Computed values

At the r2SCAN meta-GGA level, Ca3Zn5Ge (Imm2) shows a volume of 20.6 Å³/atom. According to GGA-PBE, Ca7YIr2 (Fd-3m) has a volume of 34.2 Å³/atom. According to GGA-PBE, ReOsIr2 (Cmcm) (NM calculation) has a volume of 14.4 Å³/atom. According to r2SCAN meta-GGA, ordered Ba0.45Sr0.55O (P4/mmm) has a volume of 19.1 Å³/atom.